We ran r2SCAN meta-GGA on orthorhombic NbZrCN (Pmm2) and found that its ρ_calc is 7.491 g/cm^3, its avg. NN distance rNN is 2.247 angstrom, its lattice parameter a is 3.153 angstrom, its cell length b is 5.430 angstrom, its unit cell dimension c is 5.442 angstrom and its average distance from the Nb site to its 6 nearest neighbors is 2.238 angstrom.
We ran r2SCAN meta-GGA on trigonal YTi2N3 (P-3m1) and found that its ρ_calc is 5.740 g/cm^3, its avg. NN distance rNN is 2.187 angstrom, its lattice parameter a is 3.131 angstrom, its unit cell dimension c is 7.726 angstrom and its average distance from the Ti site to its 6 nearest neighbors is 2.156 angstrom.
We ran r2SCAN+D3(BJ) on orthorhombic copper(II) stannate (Pmma) and found that its ρ_calc is 6.651 g/cm^3, its avg. NN distance rNN is 2.008 angstrom, its lattice parameter a is 6.541 angstrom, its cell length b is 3.543 angstrom and its mean Sn–neighbor distance (4 nearest neighbors) is 2.059 angstrom.
We ran DFT (PBEsol) on orthorhombic Zn2In (Pmmn) and found that its ρ_calc is 7.323 g/cm^3, its avg. NN distance rNN is 2.737 angstrom, its lattice parameter a is 2.871 angstrom, its cell length b is 4.055 angstrom, its unit cell dimension c is 9.564 angstrom and its mean distance between the Zn site and its first-shell neighbors is 3.048 angstrom.
We ran HSE06 hybrid DFT on tetragonal ScKTe2 (P-42_1m) and found that its ρ_calc is 4.052 g/cm^3, its avg. NN distance rNN is 2.946 angstrom, its lattice parameter a is 8.275 angstrom, its unit cell dimension c is 4.061 angstrom and its average distance from the K site to its 4 nearest neighbors is 3.322 angstrom.
We ran r2SCAN meta-GGA on tetragonal In4NP2As (P-4m2) and found that its ρ_calc is 5.410 g/cm^3, its avg. NN distance rNN is 2.444 angstrom, its lattice parameter a is 4.068 angstrom, its unit cell dimension c is 11.32 angstrom and its average distance from the In site to its 4 nearest neighbors is 2.485 angstrom.
When rhombohedral AuSnAs (R3m) is calculated with r2SCAN meta-GGA, the ρ_calc is 7.355 g/cm^3, the avg. NN distance rNN is 2.485 angstrom, the lattice parameter a is 4.040 angstrom, the unit cell dimension c is 18.72 angstrom and the average distance from the Sn site to its 4 nearest neighbors is 2.619 angstrom.
We ran r2SCAN meta-GGA on tetragonal LaNi2Si2 (I4/mmm) (remark: doubtful) and found that its ρ_calc is 6.377 g/cm^3, its avg. NN distance rNN is 2.500 angstrom, its lattice parameter a is 4.101 angstrom and its average distance from the Ni site to its 4 nearest neighbors is 2.333 angstrom. In experiments on LaNi2Si2 (I4/mmm), a = 4.111, c = 9.69 Å (BaAl4 type).
When cubic CoMg (Pm-3m) is calculated with r2SCAN meta-GGA, the ρ_calc is 4.904 g/cm^3, the avg. NN distance rNN is 2.635 angstrom, the lattice parameter a is 3.043 angstrom and the average distance from the Mg site to its 8 nearest neighbors is 2.635 angstrom.
We ran r2SCAN meta-GGA on RbYSe2 (R-3m) and found that its ρ_calc is 4.491 g/cm^3, its avg. NN distance rNN is 3.029 angstrom, its lattice parameter a is 4.225 angstrom, its unit cell dimension c is 23.85 angstrom and its average distance from the Y site to its 6 nearest neighbors is 2.894 angstrom.
When orthorhombic PtSiS (Pca2_1) is calculated with r2SCAN meta-GGA, the ρ_calc is 8.645 g/cm^3, the avg. NN distance rNN is 2.268 angstrom, the lattice parameter a is 5.799 angstrom, the cell length b is 5.886 angstrom, the unit cell dimension c is 5.745 angstrom and the average distance from the Si site to its 4 nearest neighbors is 2.339 angstrom.
When Pt2GeSi (Fm-3m) is calculated with r2SCAN meta-GGA, the ρ_calc is 13.59 g/cm^3, the avg. NN distance rNN is 2.691 angstrom, the lattice parameter a is 6.214 angstrom and the average distance from the Pt site to its 8 nearest neighbors is 2.691 angstrom.
We ran r2SCAN meta-GGA on Hg3Cd3S5Se (P3m1) and found that its ρ_calc is 6.203 g/cm^3, its avg. NN distance rNN is 2.565 angstrom, its lattice parameter a is 4.208 angstrom, its unit cell dimension c is 20.57 angstrom and its average distance from the Hg site to its 4 nearest neighbors is 2.596 angstrom.
When tetragonal NiRh4Al5 (P4/m) is calculated with r2SCAN meta-GGA, the ρ_calc is 7.759 g/cm^3, the avg. NN distance rNN is 2.541 angstrom, the lattice parameter a is 6.613 angstrom, the unit cell dimension c is 2.962 angstrom and the average distance from the Ni site to its 8 nearest neighbors is 2.518 angstrom.
When Gd2Rh6BC (Fm-3m) is calculated with DFT (PBEsol), the ρ_calc is 11.10 g/cm^3, the avg. NN distance rNN is 2.230 angstrom, the lattice parameter a is 8.297 angstrom and the average distance from the Gd site to its 12 nearest neighbors is 2.934 angstrom.
We ran r2SCAN meta-GGA on orthorhombic Ta5Pt (Cmmm) and found that its ρ_calc is 17.52 g/cm^3, its avg. NN distance rNN is 2.794 angstrom, its lattice parameter a is 4.616 angstrom, its cell length b is 13.51 angstrom, its unit cell dimension c is 3.345 angstrom and its mean distance between the Ta site and its first-shell neighbors is 2.992 angstrom.